Calculated properties

Within phonons alone in PBEsol, with the spins held in order, at 300 K, GdTaSi (P4/nmm) is found to have a phonon-limited electron mean free path at room temperature of 12.0 nm and an intrinsic (phonon-limited) resistivity ρ at room temperature of 19.32 uOhm cm.
inverse Heusler Fe2CoSi (F-43m) was studied in phonons alone in PBEsol, with the spins held in order, at 300 K, where its phonon-limited electron mean free path at room temperature equals 15.49 nm and its intrinsic (phonon-limited) resistivity ρ at room temperature equals 10.27 uOhm cm.
MnFe$_{6}$Co$_{2}$ (C2/m) was studied in phonons alone in PBEsol, with the spins held in order, at 300 K, where its phonon-limited electron mean free path at room temperature equals 5.91 nm and its intrinsic (phonon-limited) resistivity ρ at room temperature equals 16.97 uOhm cm.
Within phonons alone in PBEsol, with the spins held in order, at 300 K, Fe5Ir (Cmmm) is found to have a phonon-limited electron mean free path at room temperature of 7.4 nm and an intrinsic (phonon-limited) resistivity ρ at room temperature of 11.42 uOhm cm.
Within phonons alone in PBEsol, with the spins held in order, at 300 K, FeNi$_{15}$Zn$_{4}$ (P4/mmm) is found to have a phonon-limited electron mean free path at room temperature of 26.4 nm and an intrinsic (phonon-limited) resistivity ρ at room temperature of 7.14 uOhm cm.
CaCo$_{2}$P$_{2}$ (I4/mmm) was studied in phonons alone in PBEsol, with the spins held in order, at 300 K, where its phonon-limited electron mean free path at room temperature equals 8.15 nm and its intrinsic (phonon-limited) resistivity ρ at room temperature equals 20.28 uOhm cm.
Fe$_{5}$Ge$_{2}$ (C2/m) was studied in phonons alone in PBEsol, with the spins held in order, at 300 K, where its phonon-limited electron mean free path at room temperature equals 5.3 nm and its intrinsic (phonon-limited) resistivity ρ at room temperature equals 28.57 uOhm cm.
Within phonons alone in PBEsol, with the spins held in order, at 300 K, FeIr$_{3}$ (Pm$\bar{3}$m) is found to have a phonon-limited electron mean free path at room temperature of 3.8 nm and an intrinsic (phonon-limited) resistivity ρ at room temperature of 20.17 uOhm cm.